Simulation summary

Compound & Symmetry & Case & experimental value & Method & Remark & Result \\
\hline
Cr2Te3 & R-3 & - & Cr2Te3 (P-31c): density = 7 g/cm³ & DFT (PBEsol) & - & volumetric mass density 6.823 g cm⁻³; ⟨d_NN⟩ 2.683 Å; lattice parameter along the a axis 6.768 Å; unit-cell edge length c 17.92 Å; mean first-shell distance ⟨R⟩ for the Cr site 2.756 Å \\
LiRuPb2O6 & R3 & - & - & DFT (r2SCAN) & - & volumetric mass density 8.276 g cm⁻³; ⟨d_NN⟩ 2.024 Å; lattice parameter along the a axis 5.570 Å; unit-cell edge length c 13.85 Å; mean Ru-site bond distance (CN = 6) 1.941 Å \\
Pb3SrTa2Se9 & P-3m1 & - & - & hybrid DFT (HSE06) & - & volumetric mass density 6.264 g cm⁻³; ⟨d_NN⟩ 2.667 Å; lattice parameter along the a axis 7.183 Å; unit-cell edge length c 10.57 Å; mean first-shell distance ⟨R⟩ for the Se site 2.609 Å \\
PtSbSe & Pmn21 & - & - & DFT (PBEsol) & - & volumetric mass density 9.920 g cm⁻³; ⟨d_NN⟩ 2.594 Å; lattice parameter along the a axis 4.061 Å; unit-cell edge length b 5.174 Å; unit-cell edge length c 6.306 Å; smallest separation between any platinum atom and another atom 2.579 Å \\
VTa5C6 & C2/m & - & - & DFT (r2SCAN) & - & volumetric mass density 13.10 g cm⁻³; ⟨d_NN⟩ 2.199 Å; lattice parameter along the a axis 5.424 Å; unit-cell edge length b 9.405 Å; unit-cell edge length c 5.415 Å; ∠(a, c) of the conventional cell 109.4 deg \\
PbTi4O9 & C2 & - & - & DFT (r2SCAN) & - & volumetric mass density 4.687 g cm⁻³; ⟨d_NN⟩ 1.869 Å; lattice parameter along the a axis 7.592 Å; unit-cell edge length b 11.32 Å; unit-cell edge length c 4.997 Å; ∠(a, c) of the conventional cell 116.5 deg \\
Ta7Co & Pm-3 & (001) in-plane biaxial strain of +0.75% & - & DFT (r2SCAN) & - & volumetric mass density 15.74 g cm⁻³; ⟨d_NN⟩ 2.641 Å; min. Co–1NN distance 2.875 Å; distance from Co to its farthest first-shell neighbor 2.906 Å; strain perpendicular to the (001) plane -0.648 % \\
Fe3CuO & Pm-3m & - & - & DFT (PBEsol) & - & volumetric mass density 7.727 g cm⁻³; ⟨d_NN⟩ 2.035 Å; lattice parameter along the a axis 3.759 Å; mean Fe-site bond distance (CN = 2) 1.879 Å \\
Fe2PdAlC & P4/mmm & - & - & DFT (PBEsol) & - & volumetric mass density 7.467 g cm⁻³; ⟨d_NN⟩ 2.056 Å; lattice parameter along the a axis 3.724 Å; unit-cell edge length c 4.123 Å; mean Pd-site bond distance (CN = 2) 2.061 Å \\
CuNbS3 & C2/m & - & - & DFT (r2SCAN) & - & volumetric mass density 4.077 g cm⁻³; ⟨d_NN⟩ 2.217 Å; lattice parameter along the a axis 11.87 Å; unit-cell edge length b 10.53 Å; unit-cell edge length c 6.689 Å; ∠(a, c) of the conventional cell 99.98 deg \\
Mg3Sn2S3Te2 & R3m & - & - & DFT (PBEsol) & - & volumetric mass density 4.739 g cm⁻³; ⟨d_NN⟩ 2.758 Å; lattice parameter along the a axis 4.000 Å; unit-cell edge length c 50.21 Å; mean Mg-site bond distance (CN = 6) 2.771 Å \\
Mg2MnIBr5 & Cm & spins alternating (001) planes & - & r2SCAN+rVV10 & - & volumetric mass density 4.145 g cm⁻³; ⟨d_NN⟩ 2.684 Å \\
Cs2BaF4 & I4/mmm & - & - & DFT (r2SCAN) & - & volumetric mass density 4.188 g cm⁻³; ⟨d_NN⟩ 2.599 Å; lattice parameter along the a axis 5.030 Å; unit-cell edge length c 15.01 Å; mean Ba-site bond distance (CN = 6) 2.525 Å \\
Sn3MoSe2Te6 & P3m1 & - & - & r2SCAN+rVV10 & - & volumetric mass density 6.732 g cm⁻³; ⟨d_NN⟩ 2.887 Å; lattice parameter along the a axis 3.880 Å; unit-cell edge length c 26.03 Å; mean Sn-site bond distance (CN = 6) 2.968 Å \\
Sr4Al5Zn & Amm2 & - & - & DFT (r2SCAN) & - & volumetric mass density 3.101 g cm⁻³; ⟨d_NN⟩ 2.950 Å; lattice parameter along the a axis 4.552 Å; unit-cell edge length c 28.46 Å \\
Co2Cu2Ni & P-1 & P-1-ordered, unlike-pair fraction 61% & - & DFT (PBEsol) & - & volumetric mass density 9.373 g cm⁻³; ⟨d_NN⟩ 2.424 Å; lattice parameter along the a axis 4.277 Å; unit-cell edge length b 4.329 Å; unit-cell edge length c 6.518 Å \\
SnCu3O4 & Pc & - & - & DFT (PBEsol) & - & volumetric mass density 6.396 g cm⁻³; ⟨d_NN⟩ 1.943 Å; lattice parameter along the a axis 5.495 Å; unit-cell edge length b 6.345 Å; unit-cell edge length c 5.907 Å; ∠(a, c) of the conventional cell 109.7 deg \\
Pb2W2S3Se5 & P3m1 & - & - & r2SCAN+rVV10 & - & volumetric mass density 7.648 g cm⁻³; ⟨d_NN⟩ 2.612 Å; lattice parameter along the a axis 3.611 Å; unit-cell edge length c 24.48 Å; mean Pb-site bond distance (CN = 6) 2.721 Å \\
Pt2Co3 & P-3m1 & - & - & DFT (PBEsol) & - & volumetric mass density 13.14 g cm⁻³; ⟨d_NN⟩ 2.428 Å; lattice parameter along the a axis 4.059 Å; unit-cell edge length c 5.021 Å; mean first-shell distance ⟨R⟩ for the Co site 2.656 Å \\
AuCu2Al & P21/m & - & - & DFT (r2SCAN) & - & volumetric mass density 10.56 g cm⁻³; ⟨d_NN⟩ 2.540 Å; lattice parameter along the a axis 5.301 Å; unit-cell edge length b 3.878 Å; unit-cell edge length c 5.396 Å; ∠(a, c) of the conventional cell 95.97 deg \\
CoFe6 & R-3m & - & - & DFT (PBEsol) & - & volumetric mass density 9.485 g cm⁻³; ⟨d_NN⟩ 2.396 Å; lattice parameter along the a axis 2.406 Å; unit-cell edge length c 41.28 Å; mean Fe-site bond distance (CN = 12) 2.405 Å \\
Mn4PdFe & Amm2 & - & - & DFT (PBEsol) & doubtful & volumetric mass density 9.506 g cm⁻³; ⟨d_NN⟩ 2.431 Å; lattice parameter along the a axis 4.004 Å; unit-cell edge length b 2.528 Å; unit-cell edge length c 13.19 Å; mean Fe-site bond distance (CN = 12) 2.535 Å \\
In8Sb2AsP3 & Pm & - & - & DFT (r2SCAN) & - & volumetric mass density 6.455 g cm⁻³; ⟨d_NN⟩ 2.795 Å; lattice parameter along the a axis 6.949 Å; unit-cell edge length b 4.019 Å; unit-cell edge length c 12.47 Å; ∠(a, c) of the conventional cell 100.8 deg \\
ScAuSn & Pnma & - & - & DFT (r2SCAN) & - & volumetric mass density 9.456 g cm⁻³; ⟨d_NN⟩ 2.805 Å; lattice parameter along the a axis 6.937 Å; unit-cell edge length b 4.517 Å; unit-cell edge length c 8.083 Å; smallest separation between any gold atom and another atom 2.688 Å \\
Zn2SbV3O8 & R-3m & - & - & DFT (r2SCAN) & not the ground state & volumetric mass density 5.589 g cm⁻³; ⟨d_NN⟩ 2.019 Å; lattice parameter along the a axis 5.930 Å; unit-cell edge length c 15.61 Å; mean V-site bond distance (CN = 6) 2.050 Å \\
BiTe & F-43m & - & BiTe (tsumoite, hexagonal, P-3m1): density = 8.16 g/cm³ & DFT (r2SCAN) & - & volumetric mass density 6.029 g cm⁻³; ⟨d_NN⟩ 3.111 Å; lattice parameter along the a axis 7.184 Å; smallest separation between any bismuth atom and another atom 3.111 Å \\
Ta2O5 & I4/mmm & - & Ta2O5 (phase not stated): density = 8.02 g/cm³ & DFT (PBEsol) & - & volumetric mass density 5.551 g cm⁻³; ⟨d_NN⟩ 1.909 Å; lattice parameter along the a axis 5.251 Å; unit-cell edge length c 9.588 Å; smallest separation between any tantalum atom and another atom 1.887 Å \\
Ca2GaSe4 & P21/c & - & - & DFT (PBEsol) & - & volumetric mass density 4.444 g cm⁻³; ⟨d_NN⟩ 2.542 Å; lattice parameter along the a axis 12.70 Å; unit-cell edge length b 5.916 Å; unit-cell edge length c 18.68 Å; ∠(a, c) of the conventional cell 97.38 deg \\
PbSrTi2O6 & P4/mmm & - & - & DFT (r2SCAN) & - & volumetric mass density 6.673 g cm⁻³; ⟨d_NN⟩ 2.121 Å; lattice parameter along the a axis 3.925 Å; unit-cell edge length c 7.858 Å; mean Pb-site bond distance (CN = 12) 2.794 Å \\
SiF2O3S2 & P3121 & - & - & r2SCAN+D3(BJ) & - & volumetric mass density 2.453 g cm⁻³; ⟨d_NN⟩ 1.545 Å; lattice parameter along the a axis 5.819 Å; unit-cell edge length c 12.34 Å; mean Si-site bond distance (CN = 2) 1.565 Å \\
SbCl3 & P-31m & - & SbCl3 (orthorhombic, Pnma): density = 3.14 g/cm³ (298 K) & r2SCAN+rVV10 & - & volumetric mass density 3.236 g cm⁻³; ⟨d_NN⟩ 2.670 Å; lattice parameter along the a axis 6.712 Å; unit-cell edge length c 5.999 Å; mean Cl-site bond distance (CN = 2) 2.670 Å \\
Y6Au4AlGa & Pmmm & - & - & DFT (r2SCAN) & - & volumetric mass density 8.491 g cm⁻³; ⟨d_NN⟩ 3.069 Å \\